[r2SCAN with HSE06 band edges] InAl3P4 (space group P-43m), interstitial Zn, an ordered alloy, in the growth that favours it most, with chemical potentials relative to the elements of 0 eV for Zn (remark: a lower state may be missing; not checked against measurements): formation energy at the VBM for charge state +2 = -0.59 eV, formation energy at the VBM for charge state +1 = 1.17 eV, formation energy at the VBM for charge state 0 = 3.00 eV, defect formation energy at mid-gap = 1.81 eV